Computed values

Crystal, Space group, Method, Computed E_g [eV]
Bi2Cl4S, #140, HSE06 hybrid DFT, 1.71
Ge4Se, #63, HSE06 hybrid DFT, 0.00